r2SCAN on r2SCAN+rVV10 geometries gives a surface Ru atom (bonded to 9 Ru, and to 2 C of the adsorbate; 0.1 Å above the adsorbate-free surface's top heavy atom) beside the adsorbed product of the step Pt(MeCp)Me3 → C9H15Pt* + H* (Pt(MeCp)Me3 dissociates at a C-H bond of the ring's methyl) on clean (0001) surface of ruthenium (coverage 0.99 × 10¹⁴ cm⁻²) (remark: the product may have lower forms) an atoms-in-molecules (AIM) charge on Ru in the ground state of 0.04 e and a QTAIM charge of Ru in the presence of the core hole, including the hole's charge of -0.24 e.

r2SCAN on r2SCAN+rVV10 geometries predicts that a surface Ru atom (bonded to 6 Al and 4 Ru, and to 2 C and Co of the adsorbate; 0.2 Å above the adsorbate-free surface's top heavy atom) beside intact adsorbed dicobalt hexacarbonyl tert-butylacetylene on bare RuAl(110) (coverage 1.00 per nm²) (remark: at best metastable, as a reacted form is lower) has an atoms-in-molecules (AIM) charge on Ru in the ground state of -0.93 e and a QTAIM charge of Ru in the presence of the core hole, including the hole's charge of -0.95 e.